Ga dangling bond back-bonded to three N atoms near the Al2O3/Al0.25Ga0.75N(0001) interface, at a depth of 0.8 Å in Al0.25Ga0.75N, measured from interface 1 between its Ga face (0001) and Al2O3 by HSE (remark: one site in one model; this method failed its lab check on Si and SiC) => ε(+1/0) − E_VBM, Al0.25Ga0.75N 3.00 eV, ε(0/-1) − E_VBM, Al0.25Ga0.75N 3.42 eV
an N vacancy near the interface of Si3N4 on the polar faces of Al0.25Ga0.75N, 3.3 Å into the Al0.25Ga0.75N from interface 2, the N face, (000-1), of Al0.25Ga0.75N against Si3N4, at a site bonded to 1 Al + 3 Ga by HSE (remark: one site in one model; a metastable level; not converged with the cell's size; this method missed its lab check) => ε(+3/+2) − E_VBM, Al0.25Ga0.75N 1.08 eV, distance below the Al0.25Ga0.75N CBM of the Fermi level at which charge states +3 and +2 have equal formation energy 2.64 eV, +3/+2 trap level above the valence band edge of amorphous Si3N4 0.64 eV, separation between the amorphous Si3N4 conduction-band edge and the +3/+2 trap level, E_C − E_t 3.80 eV